formula & space group & case & theory & remark & result \\
\hline
Ga$_{2}$MgTe$_{4}$ & I$\bar{4}$, no. 82 & temperature: 300, grain: 20, mass of: Mg, mass: 112.4 & Boltzmann equation in r2SCAN, with Mg's mass set to 112.4 & - & direction-averaged κ$_{L}$ (20 nm grains, 300 K, r²SCAN phonon BTE, one element's mass changed) 1.03 W m⁻¹ K⁻¹ \\
wolframite InTaO4 & P2/c & start: r²SCAN & GW (G0W0@r2SCAN) & - & theoretical energy band gap 5.71 eV \\
Ba$_{2}$In$_{5}$Zn$_{3}$ & Ibam, no. 72 & - & DFT-r2SCAN & - & clean-limit λ$_{L}$ (r2SCAN, SOC-corrected where applicable) 53 nm; ξ$_{0}$ (clean limit, r2SCAN + any SOC correction) 1136 nm; λ$_{ep}$⟨(ħω)²⟩ in r²SCAN, including any correction for spin–orbit coupling 61 meV²; logarithmic average phonon frequency ω$_{log}$ 9.1 meV \\
GaNbO$_{6}$Sr$_{2}$ & I4/m, no. 87 & - & DFT-r2SCAN & - & volumetric mass density 5.87 g/cc; ΔE vs. competing phases -28 meV per atom; energy of cohesion 5.97 eV atom⁻¹ \\
NaSn$_{4}$Te$_{5}$ & Immm, no. 71 & (011) slab & r2SCAN+rVV10 & - & surface formation energy 0.39 J/m^2 \\
Ca2RhZn6 & P-3m1 & - & DFT-r2SCAN & - & minimum over directions of the phonon-limited resistivity ρ at 300 K (r2SCAN, with SOC correction if any) 21.86 μΩ·cm \\
Bi6SnO12 & R-3 & - & DFT-r2SCAN & the magnetic order is undecided & magnetization M 0.10 μB/atom \\
Ga$_{3}$N$_{5}$Sr$_{3}$ & P$\bar{1}$, no. 2 & - & an optimally tuned hybrid with spin-orbit coupling & - & theoretical energy band gap 2.73 eV \\